DFT results

1. Ge(110), with one H on each top Ge atom, etch step (*Ge)(*GeH)2Ge(OH) + H2O(g) → (*Ge)(*GeH)Ge(OH)2 + *GeH2 (H2O breaking the Ge-Ge chain bond), 1.36 nm² cell: HSE06-D3(BJ)//r2SCAN+rVV10 with a ωB97M-V cluster correction (remark: not checked against measurements) reactant adsorption energy (negative if bound) -0.35 eV, energy of the product state with respect to the non-interacting reactants 0.84 eV
2. amorphous SiO2 surface with an OH density of 4.1 nm⁻², etch step (*O)2SiF(OH) + HCl(g) → (*O)2SiClF + H2O(g) (HCl replacing OH), one Si at the site coordinated before the step to F at 1.59 Å and O at 1.59, 1.61 and 1.63 Å, 1.45 nm² simulation cell: ωB97M-V//r2SCAN+rVV10 (remark: not checked against measurements; one patch of a glass that a learned potential made; one site of one small amorphous model; the reference surface relaxed to a lower form; the surface is metastable, as it has a lower form) adsorption energy before reaction (negative if bound) -0.41 eV
3. (2×1)-reconstructed Si(100) surface with each dimer atom capped by a single F, etch step (*Si)2SiF2 + Cl2(g) → (*Si)SiClF2 + *SiCl (Cl2 breaking the Si-Si back bond; once the site has reacted with 1 F2), computational cell spanning 1.18 nm² in the surface plane: RPBE//r2SCAN+rVV10 (remark: not checked against measurements) reactant adsorption energy (negative if bound) 0.17 eV, relative energy of the product at the best site found (separated reactants as zero) -1.57 eV
4. bare GaN(10-10), reaction InMe3 → InMe2* + Me* (dissociative adsorption), calculated in a cell of 0.99 square nanometers: r2SCAN+rVV10 (remark: not checked against measurements) reactant adsorption energy (negative if bound) -1.84 eV, ΔE from reactants at infinite separation to product -2.66 eV, energy of reaction from the separated reactants to the product, minimized over the sites tried -2.81 eV
5. β-Si3N4(0001) terminated with 6.0 NH2 and 6.0 NH groups per nm², reaction N-SiHCl2* + NH2 → N-SiCl2* + NH3 (hydrogen abstraction by a radical; following N-H* + SiHCl3 → N-SiHCl2* + HCl; the grafted Si is bonded to one NH of the surface), calculated in a cell of 1.50 square nanometers: r2SCAN+rVV10 (remark: not checked against measurements; no other adsorption site was searched) reactant adsorption energy (negative if bound) -0.24 eV
6. hydroxylated α-Al2O3(0001) with 15.3 bridging OH/nm², reaction O-H* + Ga2Cl6 → O-Ga2Cl5* + HCl (first ligand exchange), cell cross-section 1.37 nm² parallel to the surface: ωB97M-V//r2SCAN+rVV10 (remark: not checked against measurements; a bond of the adsorbed molecule has already changed) adsorption energy before reaction (negative if bound) -2.51 eV
7. H-terminated Si(001)-(2×1), reaction CH3(g) + H* → CH4(g) (abstraction by a radical) at a surface Ge atom next to Ge, calculated in a cell of 2.36 square nanometers: r2SCAN+rVV10 (remark: not checked against measurements) reactant adsorption energy (negative if bound) -0.12 eV, energy of the separated products relative to the separated reactants -1.46 eV, reaction energy ΔE from non-interacting reactants to adsorbed products, desorption not included -1.57 eV, E_des of the gas-phase product 0.11 eV